Calculated properties

compound & case & functional & remark & E$_{t}$ − E$_{v}$ (-1/-2), a-In$_{3}$GaZn$_{2}$O$_{8}$ [eV] \\
\hline
substitutional C on an O site near the amorphous HfO$_{2}$/amorphous In$_{3}$GaZn$_{2}$O$_{8}$ interface & 2.5 Å into the amorphous In3GaZn2O8 from interface 1 & DFT-r2SCAN & one site in one model; one charge is only metastable; the glass itself may hold the carrier; the same calculation in HSE06 missed its lab check & 1.52 \\